With rev-vdW-DF2, we obtain for an ordered monolayer of the thiol C8H18S (R-SH → RS* + H*, R = octyl, H* on a surface anion) on bare tetragonal SrTiO3(001), TiO2-ended (surface density 4.95 molecules per nm², 3 in each cell) (remark: protons moved, so the layer isn't quite the equation's product) a number of gauche defects in the tails of 0 per cell, a ⟨N_bonds⟩ (molecule–surface) of 1 per molecule and a mean S_ads–Ti_surf bond length of 2.47 angstrom.
With HSE06 hybrid DFT, we obtain for the N-Al pair (N_B–Al_B) in h-BN (space group P63/mmc) (at the measured lattice, charge +1, spin 1/2, about C1 symmetry, nucleus: N with 1 N at 1.38 Å and 2 B at 1.46 to 1.48 Å, 1.38 Å from the atom with the most spin) a ¹⁴N principal hyperfine coupling constant (smallest in magnitude) of -3.70 MHz, an intermediate-magnitude principal value of the ¹⁴N hyperfine tensor of -3.94 MHz, a largest-magnitude principal component of the nitrogen-14 hyperfine interaction of 14.3 MHz and a part of the ¹⁴N hyperfine constant a_iso due to core-electron spin polarization of -5.00 MHz.
With harmonic transition-state theory on RPBE//rev-vdW-DF2, we obtain for Ti(C6H6)2(ads) → Ti(C6H6)(ads) + C6H6(ads) on Si-terminated TiSi2(111) (C54 phase) precovered with 8.8×10¹⁴ Cl atoms/cm² (1.82 nm² surface supercell) (remark: the layer has a lower arrangement that the search missed; the barrier may be far too high, as the path may not begin at the reactant's lowest pose; the surface itself rearranges; the layer rearranges into a higher form than its reference, and a lower one may exist; may include a further rebuilding of the surface; any barrier to entering the layer is left out; DFT didn't follow the whole path; may be too fast, as any rise to the separated fragments isn't counted) a log₁₀ of the reaction probability per gas-surface collision at 300 °C, without blocking by the layer of -9.4.
With r²SCAN+rVV10 + harmonic transition-state theory, we obtain for an O dangling bond (backed by one Al and one H) near the interface of amorphous Al2O3 on monolayer WSe2 (0.9 Å into the amorphous Al2O3 from interface 2, total charge 0, reaction: O-H → bare O + H on a nearby anion) (remark: one path at one site in one model; only H's modes are counted; no tunnelling; not checked against measurements) a ratio of forward rate constants for H and D, kf(H)/kf(D), at 125 °C of 3.0 and a ratio of forward rate constants for H and D, kf(H)/kf(D), at 400 °C of 2.0.
With harmonic transition-state theory on RPBE//rev-vdW-DF2, we obtain for the reaction Si3H8* + Cl* → SiH3SiH2SiH2* + HCl* on Ni/Si-terminated NiSi(111) precovered with 6.9 Cl per nm² (1.16 nm² surface supercell) (remark: an adsorbed state may be short-lived; the layer rearranges into a higher form than its reference, and a lower one may exist; the surface itself rearranges) a log₁₀(k1/s⁻¹), forward step, per site with θ = 1 for each adsorbed reactant, T = 200 °C of -1.2, a log₁₀(k1/s⁻¹), forward step, per site with θ = 1 for each adsorbed reactant, T = 300 °C of 1.2 and a log₁₀(k1/s⁻¹), forward step, per site with θ = 1 for each adsorbed reactant, T = 400 °C of 2.9.
Calculations on the removal of one surface atom as ZrCl4(g) on rearranged bare monoclinic ZrO2(001) after replacement of 5.6 O/nm² with 2 Cl each (surface unit cell of 1.07 nm²) with HSE06//r²SCAN+rVV10 (remark: not checked against measurements; a rebuilt layer, which a real surface needn't reach; an upper bound) yield a ΔE_rem (minimum over sites found, any ligands supplied by the surface) of 1.98 eV.
Calculations on Au migration by the interstitial mechanism in W2C (space group P-31m) with r2SCAN meta-GGA yield a Bader atomic charge of gold in the transition-state configuration of -0.65 e, an Au magnetic moment at the saddle point of 0 Bohr magnetons, a V_rel (saddle point) of 18.7 Å3, a d_min(Au-C) at the TS of 2.39 angstrom and a d_min(Au-W) at the TS of 2.46 angstrom.
With rev-vdW-DF2, we obtain for MoBr4* on CH3-precovered Si-terminated t-MoSi2(112) (6.5 CH3 per nm²) (1.24 nm² surface supercell) (remark: this method missed its lab check on clean surfaces; the surface itself rearranges; the layer rearranges into a higher form than its reference, and a lower one may exist; an adsorbed state may be short-lived; the layer has a lower arrangement that the search missed; may include a further rebuilding of the surface) an Ead (negative = bound) of -0.12 eV.
Calculations on the gas-phase reaction IrO2 → IrO + O with a collision-limit estimate on CCSD(T)//PBE0-D3(BJ) with Lindemann falloff (remark: not checked against measurements; the program warned about an electronic state; spin-orbit coupling is treated only roughly) yield a log10 of the upper-bound first-order rate constant (s⁻¹) at 300 °C under 100 Pa of N2 of -40.3.
With optB88-vdW//rev-vdW-DF2, we obtain for cyclo[CCH2CHCHCCHCHCH]* + * → cyclo[CCHCHCHCCHCHCH]* + H* over Rh(100) (remark: the same calculation in rev-vdW-DF2 missed its lab check) a barrier height from the adsorbed reactant to the transition state of 0.59 eV.
With HSE06 ΔSCF on r²SCAN+rVV10 geometries, we obtain for an O atom (in C3H9O4Si; bonded to C and Si; accepting an H bond from O) of the adsorbed product of the step O-SiHMe(OEt)* + O3 → O-SiMe(OEt)(OOOH)* (earlier: SiHMe(OEt)2 binds at O-H and loses OEt as EtOH) on SiO2(101) (α-cristobalite, single SiOH: 4.9 nm⁻²) (surface coverage 0.61 nm⁻²) (remark: its lab check passed, but had no case like this; the product may have lower forms) an O 1s binding energy (referenced to the vacuum level of the adsorbate-free surface, calibrated to one measured line) of 538.24 eV and an O 1s binding energy shift relative to the substrate peak of 0.29 eV.
Calculations on the reaction SiH3* → SiH2* + H* (further dissociation; following SiH4 → SiH3* + H*; the grafted Si is bonded to three Cu of the surface) on clean Cu(111) (surface cell area 0.88 nm²) with r²SCAN+rVV10 yield a R(Si-H) in the transition-state geometry, bond broken of 2.10 angstrom and a lower bound on the TS imaginary frequency of 612 cm-1.
Calculations on an O atom (bonded to 3 In and 1 Ga at 2.10 to 2.25 Å) in amorphous In-Ga-O with In:Ga = 3:1 (undefected host, quenched structure no. 8) with LAK on r²SCAN geometries (remark: such values missed their lab check; a learned potential made the glass) yield a C_Q(¹⁷O) of 1.80 MHz.
With rev-vdW-DF2, we obtain for CHCOH/Ir(100) (remark: this method missed its lab check on binding energies) a Gibbs adsorption energy within the harmonic approximation at 200 °C and 10 Pa of -2.98 eV, a Gibbs adsorption energy within the harmonic approximation at 300 °C and 10 Pa of -2.69 eV and a Gibbs adsorption energy within the harmonic approximation at 400 °C and 10 Pa of -2.41 eV.
With r²SCAN+rVV10, we obtain for Hf0.5Zr0.5O2, tetragonal, S.G. P42/nmc, 12.5% of cation sites occupied by Ti (epitaxially strained to the (111) plane of the polar phase at +2% biaxial strain, in its own lowest-energy orientation, single Hf14Zr14Ti4O64 SQS) (remark: not checked against measurements; the tetragonal cell is distorted, and is tetragonal only on average) a calculated bandgap (counting any defect levels) of 3.49 eV.
With r²SCAN ΔSCF, we obtain for an In atom (with a share of the trapped electrons; neighbours O at 2.16, 2.17, 2.24 and 2.31 Å; nearest metal Ga at 2.94 Å; 1.8 Å from the defect) at an O vacancy holding one H (charge -1; as H on metal; the missing O was bonded to 1 In and 2 Ga; nearest metals In at 1.8 Å, Ga at 1.8 Å, Ga at 2.4 Å, Ga at 3.2 Å and Ga at 3.3 Å) in amorphous In-Ga-Zn oxide (In:Ga:Zn = 1:4:1) (remark: not checked against measurements; a learned potential made the glass; metals trap two of the electrons, and in HSE06 such forms are almost never as stable as charge +1; without the cell's charged background, about 0.2 eV higher per unit of positive charge) an In 3d BE shift vs. mean In BE of the defect-free film of -0.60 eV.
With LAK on r²SCAN geometries, we obtain for an O atom (bonded to 1 Ga and 3 Zn at 1.84 to 2.07 Å) in amorphous Ga-Zn-O with Ga:Zn = 1:2 (undefected host, quenched structure no. 7) (remark: such values missed their lab check; a learned potential made the glass) a C_Q(¹⁷O) of 2.75 MHz.
Calculations on Co/Pt(100) (single adatom) with transition-state theory on PBEsol with r²SCAN+rVV10's prefactor (remark: the same calculation in r2SCAN+rVV10 missed its lab check on barriers; the prefactor is assumed, and may be tenfold off) yield an adatom-surface atom exchange rate per path at 25 °C of 150 s⁻¹, an adatom-surface atom exchange rate per path at 100 °C of 19000 s⁻¹, an adatom-surface atom exchange rate per path at 250 °C of 4.9e+06 s⁻¹ and an adatom-surface atom exchange rate per path at 400 °C of 1.1e+08 s⁻¹.
With rev-vdW-DF2, we obtain for the reaction O2* → 2 O* on Ru(10-15) precovered with 2.4 Me-amd per nm² (1.69 nm² cell, Me-amd: N,N'-dimethylacetamidinate) a breaking O–O bond length in the transition state of 1.53 angstrom, a rigid-slab imaginary frequency at the first-order saddle point, given as a positive number of 356 cm-1, a net Bader charge of the adsorbate at the transition state of -0.96 e and a zero-point energy contribution to the forward activation barrier of -0.03 eV.
Calculations on a w-Al0.67Sc0.33N(0001) capacitor (Mo(110) electrodes, shorted, V = 0) (8 cation planes thick, ordered alloy with zigzag chains of the rarer cation, bcc Mo strained to fit the film, abrupt single-domain model, with Sc in place of all the outermost cations at its top interface, polarized toward the top interface) with LDA on r²SCAN+rVV10 geometries (remark: not checked against measurements) yield an out-of-plane electric field E_film (negative if opposed to the polarization P) of 6.3 MV/cm.
With DD-PBE0 on HSE06 geometries, we obtain for a Mg-for-Si substitution (Mg_Si) in 3C-SiC (3C polytype, charge +1, spin 3/2, about Td symmetry, nucleus: Si with 4 C at 1.86 to 1.89 Å, 1.86 Å from the atom with the most spin, mean of 12 alike) a Voronoi atomic spin population ρ of 0.005 electrons.
With PBEsol on HSE06 geometries, we obtain for a W-for-Hf substitution (W_Hf) in Hf1 O4 Zr1 (space group Pc) (polar orthorhombic phase, Hf/Zr in alternating (001) planes, q = -2, S = 1, approx. C1 symmetry) (remark: this charge is never the stable one) a net unpaired spin on all hafnium atoms combined of 0.08 electrons, a net unpaired spin on all oxygen atoms combined of 0.47 electrons, a net unpaired spin on all tungsten atoms combined of 1.39 electrons and a net unpaired spin on all zirconium atoms combined of 0.06 electrons.
Calculations on the V_Si–Ar complex in Ni2 Si1 (space group Pnma) (Ar with 10 Ni and 2 Si neighbors) with PBEsol on rescaled r²SCAN geometries (remark: not checked against measurements; the whole cell distorts with the interstitial, so it may depend much on the cell's size; the small cell strains the interstitial, raising its energy) yield an interstitial Ar–vacancy binding energy without zero-point correction (positive = attractive) of 5.08 eV and a vacancy trap binding energy for the argon interstitial (attraction positive, r2SCAN ZPVE included) of 5.09 eV.
With rev-vdW-DF2//r²SCAN+rVV10, we obtain for the etch step (*Ge)GeCl3 → *GeCl + GeCl2(g) (GeCl2 leaving; once the site has reacted with 2 HCl) on Ge(111), with one H on each top Ge atom (1.25 nm² cell) (remark: r2SCAN+rVV10 missed its lab check on desorption; may include the relief of strain in an etched pit) a rxn energy (to sep. products) of 0.78 eV.